First-principles data

Calculations on the Cu–N complex (Cu_i–N_O) in monoclinic hafnia with hybrid DFT (HSE06) (remark: the host may rearrange around N_O–Cu_i(-2)) yield a total magnetic moment in charge state -2 of 0 μ_B.